We ran rVV10 on Cu3Nb2S8 in P-3m1 and found that its magnetic moment is 0.2 μB/atom.